DFT results

DFT (PBEsol) run on HfCu2Cs2Se4 [P1] finished: energy relative to the C222 ordering with 100% unlike pairs = 107.2 meV/atom